{"formula": "asymmetric high-angle Σ27 GB in fcc Ir (35.4°) with (1 -4 1) and (-11 -4 5) terminating planes and interstitial C", "case": "site ranked 76 of 148 from the most stable by a learned potential, 1.06 solute atoms per nm²", "xc": "DFT (r2SCAN)", "remark": "the solute changed the boundary's structure", "shortest C-Ir distance [Å]": 1.93, "Bader charge of the C solute [e]": -0.47, "Voronoi volume of the C solute [Å³]": 11.1}